DFT results

We ran HISS+SOC on K2In2IBr5 in P1 and found that its formation energy referenced to the R3 phases of KInI3 and KInBr3 is 5.366 meV atom⁻¹.